{"compound": "TiO2(001) (anatase, hydroxylated, terminal OH at 4.7 nm⁻²)", "system": "surface O atom (bonded to Ti, and to Ti of the adsorbate; 0.1 Å above the adsorbate-free surface's top heavy atom; one of 2 alike) beside the adsorbed product of the step O-H* + O-Ti(C5H5)(NMe2)2* → (O)2Ti(C5H5)(NMe2)* + HNMe2 (earlier: TiCp(NMe2)3 binds at O-H and loses NMe2 as HNMe2), coverage 0.78 per nm²", "method": "r²SCAN+rVV10", "remark": "the real surface's full reconstruction is left out; the product may have lower forms", "bond length d(O-Ti) [angstrom]": 1.76, "O–Ti bond length to the adsorbate [angstrom]": 1.85}